Q: What does r²SCAN give for BaSc24S25 (I4/m)?
A: The bulk modulus B is 101 GPa.